Task: estimate the rev-vdW-DF2 result for Ir(CH2CHCH2)3(ads) → Ir(CH2CHCH2)2(CH2CHCH)(ads) + H(ads) on the Ir(211) surface (remark: this method missed its lab check).
Answer: activation barrier from the adsorbed reactant 0.16 eV and energy of the transition state relative to the gas-phase reactant -5.35 eV

Q: What does PBEsol + Boltzmann transport give for Al/Nb-terminated D022 Al3Nb(001) with a flat, clean surface ((1×1) slab) (remark: the same calculation in r2SCAN missed its lab check on pure metals)?
A: The diffuseness 1 - p of electron scattering (share of drift momentum lost, 0 if specular) is 0.014, the added resistivity times thickness per surface of a thick film is 1.51 μΩ cm nm, the diffuseness 1 - p of electron scattering (share of drift momentum lost, 0 if specular) (before relaxation) is 0.023 and the added resistivity times thickness per surface of a thick film (if it were fully diffuse) is 109.24 μΩ cm nm.

Task: estimate the r2SCAN ΔSCF result for a W atom (bonded to 10 W at 2.61 to 3.24 Å and 2 Hf at 3.18 to 3.32 Å; in the electrode's outer plane) in a stack of metal-insulator-metal structure with W(110) electrodes and an amorphous HfO2 dielectric (remark: atoms' shifts narrowly missed their lab check; one small model of the interface; the stack has a lower, rebuilt form).
Answer: core-level W 4f7/2 binding energy (from the Fermi level, calibrated to one measured line) 30.62 eV and core-level W 4f binding-energy shift (relative to the mean line inside the electrode) -0.46 eV

Task: estimate the PBEsol at r2SCAN's lattice result for hydrogen in an interstitial position (H_i) in beta-Ga2O3 (charge +1, Cs symmetry, local vibrational mode: the highest of 3, mainly a stretch of O-H) (remark: rough, as the stretch pulls hard on its neighbours).
Answer: harmonic wavenumber 1279 cm-1

Task: estimate the r2SCAN+rVV10 result for an individual CO molecule on an unsupported, one-atom-thick h-BN membrane perforated by removing one six-atom ring, with each of the 6 rim atoms bonded to one hydrogen atom (activated complex for permeation) (remark: within the noise).
Answer: imaginary wavenumber along the path with the sheet held still 83 cm-1

Q: What does r2SCAN with semicore states give for an In atom (bonded to 6 O at 2.10 to 2.36 Å) (the higher in coupling of 2 such) in amorphous indium gallium oxide with an atomic In:Ga ratio of 1:1 (quenched sample no. 3, free of defects) (remark: such values missed their lab check, which had only other elements; a learned potential made the glass)?
A: The quadrupole coupling C_Q of ¹¹⁵In is 170 MHz.

Q: What does PBE0-D3(BJ)//ωB97X-D3(BJ) give for gaseous Ni(CO)2 (name: dicarbonylnickel) (remark: the double hybrid and the other functionals disagree)?
A: The adiabatic ionization energy is 7.50 eV.

Q: What does rev-vdW-DF2 give for CH2CHCH2NC* ⟶ CH2CHCHNC* + H* at the Ni-terminated (100) facet of δ-phase Ni2Si (lattice constants b < a < c) (remark: this method missed its lab check)?
A: The activation barrier from the adsorbed reactant is 0.89 eV.

Q: What does rev-vdW-DF2//r2SCAN+rVV10 give for the reaction MoCl5 → MoCl4* + Cl* at a full inhibitor layer of 2,2,6,6-tetramethyl-3,5-heptanedione (enol) (bound by Hthd → C11H19O2* + ½ H2; 1.3 per nm²), less one molecule per cell, on bare W(110) (1.48 nm² cell) (remark: not checked against measurements; other bonds change too)?
A: The reaction energy (from the separated reactants to the adsorbed products) is -7.10 eV.

Q: What does scalar-relativistic PBE0 give for a two-atom system of uncharged Mn and Nb in free space (collision treated classically, repulsive wall only, lowest state found, as a function of relative translational energy) (remark: not checked against measurements)?
A: The momentum-transfer cross section (at 100 eV) is 3.48 Å², the momentum-transfer cross section (at 300 eV) is 2.30 Å², the momentum-transfer cross section (at 1000 eV) is 1.34 Å² and the momentum-transfer cross section (at 3000 eV) is 0.695 Å².

Q: What does HSE06 hybrid DFT give for O-vacancy defect in an a-In-Ga-O film composition of In:Ga = 1:2 (atomic) (structure 2, 180 atoms per cell, EF = EC, μ = ½E(O2)) (remark: a learned potential made the glass; not checked against measurements)?
A: The formation energy at the most stable site (charge 0) is 2.45 eV.

Task: estimate the r2SCAN meta-GGA result for an O atom (neighbours Ga at 1.90 Å (which has 4 O), Ga at 1.92 Å (4 O), Zn at 2.02 Å (4 O), Zn at 2.23 Å (5 O); 2.69 Å from the defect) at an O vacancy holding one H (charge +1; as H on metal; the missing O was bonded to 2 Ga and 1 Zn; nearest metals Ga at 1.8 Å, Zn at 2.2 Å, Ga at 2.8 Å, Ga at 3.1 Å and Ga at 3.3 Å) in amorphous Ga-Zn oxide (Ga:Zn = 2:1) (remark: such values missed their lab check; a learned potential made the glass).
Answer: quadrupole coupling C_Q of ¹⁷O 2.45 MHz and field-gradient asymmetry η 0.49

Q: What does DFT (PBEsol) give for Al0.67Sc0.33N in the rock-salt (B1) structure with O replacing 6.25% of the anions and 2.08% of the cation sites left vacant for charge compensation (zero stress, one Al31Sc16N45O3 special quasirandom structure (SQS)) (remark: not checked against measurements)?
A: The lattice constant a is 4.210 Å.

Task: estimate the detailed balance with unit sticking on r2SCAN+rVV10//rev-vdW-DF2 result for NH3_ads on copper (111) (remark: the same calculation in rev-vdW-DF2 missed its lab check on binding energies).
Answer: log10 of the desorption rate constant in s⁻¹ (200 °C) 7.1, log10 of the desorption rate constant in s⁻¹ (300 °C) 8.4 and log10 of the desorption rate constant in s⁻¹ (400 °C) 9.3

Task: estimate the LAK on r2SCAN geometries result for an O atom (bonded to 1 In and 2 Zn; 1.62 Å from the defect) at interstitial H (charge +1; as a hydroxyl; nearest metals Zn at 2.4 Å, Ga at 2.4 Å, In at 2.7 Å, Zn at 3.1 Å and In at 3.1 Å) in amorphous indium gallium zinc oxide with an atomic ratio of In:Ga:Zn = 1:3:2 (remark: such values missed their lab check; a learned potential made the glass).
Answer: quadrupole coupling C_Q of ¹⁷O 3.70 MHz

Task: estimate the r2SCAN meta-GGA result for a Ga atom (bonded to 5 O; 3.82 Å from the defect) at an O vacancy holding one H (charge -1; as H on metal; the missing O was bonded to 1 Ga and 2 Zn; nearest metals Zn at 1.6 Å, Zn at 1.7 Å, Zn at 2.1 Å, Zn at 2.2 Å and Zn at 3.3 Å) in amorphous indium gallium zinc oxide with an atomic ratio of In:Ga:Zn = 1:1:4 (remark: not checked against measurements; a learned potential made the glass; it may ionize in a larger cell; metals trap two of the electrons, and in HSE06 such forms are almost never as stable as charge +1; includes a lasting rearrangement of the glass; without the cell's charged background, about 0.2 eV higher per unit of positive charge; with the core hole its sign may differ).
Answer: initial-state Ga 1s binding-energy shift (relative to its element's mean in the defect-free film) -0.14 eV and initial-state Ga 1s binding-energy shift (relative to the same atom without the defect) 0.19 eV

Task: estimate the HSE06 + transition-state theory with a kT/h prefactor result for oxygen atom at a regular site near the amorphous HfO2/amorphous In3GaZn2O8 interface (2.0 Å into the amorphous HfO2 from interface 1, total charge +1, reaction: O-H → H on another O, sought towards the channel's middle) (remark: one path at one site in one model; a higher saddle may be missing; more than one step, with one saddle converged; the end differs between HSE06 and r2SCAN; not checked against measurements).
Answer: log10 of the zero-point-corrected reverse rate per second (at 125 °C) 4.6 and log10 of the zero-point-corrected reverse rate per second (at 400 °C) 8.2

Task: estimate the optB86b-vdW on r2SCAN geometries result for vacancy-mediated tin diffusion in MoSi2 in I4/mmm, No. 139 (replacing silicon, with a silicon-site vacancy as its partner) (remark: not checked against measurements; may not be converged with the cell's size).
Answer: solute-vacancy binding energy (positive if they attract) 0.50 eV

Task: estimate the transition-state theory on HSE06-D3(BJ)//r2SCAN+rVV10 result for the reaction O-H* + Hf(NEtMe)4 → O-Hf(NEtMe)3* + HNEtMe (Hf(NEtMe)4 = tetrakis(ethylmethylamido)hafnium) on β-phase Si3N4(0001) covered by 6.0 OH and 6.0 NH per nm² (1.50 nm² slab cell, gas phase at 10 Pa) (remark: r2SCAN+rVV10 missed its lab check on sticking probabilities; an upper limit; no saddle was found; the slab has a lower form).
Answer: log10 of the reaction probability per collision (250 °C) 0.0

Q: What does LC-ωPBE-D3(BJ)/SMD//B3LYP-D4 give for Si-H bond breaking by aqueous HF2⁻ etchant on silicon (SiH(SiH3)2-H cluster model) (4 added explicit waters, c(etchant) = 1 mol/L, along the associative path) (remark: this method missed its lab check)?
A: The Gibbs energy barrier at 25 °C (largest rise from the reactants or any minimum reached first) is 83.3 kJ/mol and the log10 of the Eyring rate per bond in s⁻¹ (25 °C, 1 mol/L of etchant) is -1.8.

Q: What does r2SCAN meta-GGA give for a Ga atom (neighbours O at 1.84, 1.84 and 1.88 Å; nearest metal Zn at 3.04 Å; 1.84 Å from the defect) with the most spin in its sphere at an O vacancy holding one H (charge 0; as H on metal; the missing O was bonded to 1 Ga and 2 Zn; nearest metals Ga at 1.8 Å, Zn at 1.9 Å, Zn at 2.1 Å, Zn at 2.8 Å and Zn at 3.8 Å) in amorphous InGaZnO4 of low density (5.24 g/cm³) (remark: a learned potential made the glass; it may ionize in a larger cell; this form is never the stable one in HSE06)?
A: The net s spin on the atom (in its PAW sphere) is 0.068 electrons, the net p spin on the atom (in its PAW sphere) is 0.068 electrons and the net d spin on the atom (in its PAW sphere) is 0.006 electrons.

Task: estimate the HISS result for the complex formed by gallium at the silicon position and a vacancy on the carbon sublattice (Ga_Si–V_C) in 4H-SiC (hexagonal Si site plus cubic (k) C site, M(q = +1) = 0 μ_B, M(q = 0) = 1 μ_B) (remark: such barriers missed their lab check, and real ones can be far lower).
Answer: Marcus capture barrier (electron capture at charge +1) 0.24 eV, classical capture barrier from the configuration-coordinate curves (hole capture at charge 0) 1.89 eV and Marcus capture barrier (hole capture at charge 0) 1.69 eV

Task: estimate the PBEsol + Boltzmann transport result for Al5W in P6322, No. 182 (remark: the same calculation in r2SCAN missed its lab check).
Answer: electron mean free path at 295 K, as ρλ over the phonon-limited resistivity (along a) 22.9 nm, electron mean free path at 295 K, as ρλ over the phonon-limited resistivity (along c) 20.0 nm, current-weighted electron mean free path at 295 K (along a) 23.5 nm and current-weighted electron mean free path at 295 K (along c) 22.3 nm

Q: What does harmonic transition-state theory on r2SCAN+rVV10//rev-vdW-DF2 give for the reaction SiF2* → SiF* + F* on Si-terminated PtSi(011) (axes b < a < c) (remark: the same calculation in rev-vdW-DF2 missed its lab check on barriers)?
A: The log10 of the forward rate constant in s⁻¹ (200 °C) is 5.1, the log10 of the forward rate constant in s⁻¹ (300 °C) is 6.4, the log10 of the forward rate constant in s⁻¹ (400 °C) is 7.3, the log10 of the backward rate constant in s⁻¹ (300 °C, per site at unit coverages) is 3.1 and the log10 of the reaction probability per collision from the gas (300 °C) is 0.0.